We ran r2SCAN+rVV10 on TlPbNpCl$_6$ (P-31c) and found that its ΔE$_f$ is -1.80 eV per atom.
We ran r2SCAN on CaY$_3$Pt$_8$ (P3m1) and found that its ΔE$_f$ is -1.08 eV per atom.
When Ta4Nb3Mo (P4/mmm) is calculated with r2SCAN, the ΔE$_f$ is -0.04 eV per atom.
We ran r2SCAN+rVV10 on CsK$_2$PdO$_2$ (Pnnm) and found that its ΔE$_f$ is -1.05 eV per atom.
When Zr$_2$Tc (Cmcm) is calculated with r2SCAN, the ΔE$_f$ is -0.31 eV per atom.
When ordered Au$_2$In$_{0.5}$Al$_{0.5}$ (C2/m) is calculated with r2SCAN, the ΔE$_f$ is -0.21 eV per atom.
When Sr$_3$PdAg (P2$_1$/c) is calculated with r2SCAN, the ΔE$_f$ is -0.36 eV per atom.
When SrCaCu (Cmcm) is calculated with r2SCAN, the ΔE$_f$ is -0.06 eV per atom.
We ran r2SCAN on NiAu$_4$Sn$_{10}$ (R-3m) and found that its ΔE$_f$ is -0.04 eV per atom.
When K$_2$PaOs$_3$O$_{12}$ (R-3m) is calculated with r2SCAN, the ΔE$_f$ is -1.80 eV per atom.
We ran r2SCAN on VW$_3$Cr$_2$ (P4/mmm) and found that its ΔE$_f$ is 0.06 eV per atom.
We ran r2SCAN on LiMgPaS$_4$ (Imma) and found that its ΔE$_f$ is -1.71 eV per atom.
We ran r2SCAN on La$_5$Au$_2$C$_2$ (Pbam) and found that its ΔE$_f$ is -0.55 eV per atom.
We ran r2SCAN+rVV10 on Fr2NaCmCl6 (Fm-3m) and found that its ΔE$_f$ is -2.46 eV per atom.
When Fr$_2$Li$_2$P$_2$Se$_6$ (C2/m) is calculated with r2SCAN+rVV10, the ΔE$_f$ is -0.89 eV per atom.
When Sr$_2$Ir$_3$PdAs$_4$ (P-4m2) is calculated with r2SCAN, the ΔE$_f$ is -0.71 eV per atom.